P63/mmc Ta2AlC(0001) on Ia-3 AgSbF6(110)
functional: r2SCAN+rVV10
shortest distance across: 1.91 Å
interface dipole: -0.98 eV

strontium hafnate (001) covered by antimony(0001)
functional: r2SCAN+rVV10
spacing: 1.94 Å

largely disordered La on amorphous ZrO2 with 7 O/nm² between them
functional: r2SCAN with HSE06 band edges
remark: a learned potential made the glass; doubtful
hole barrier: 4.359 eV

interface between TiCu and germanium(111)
functional: r2SCAN
interface energy: -0.31 J/m²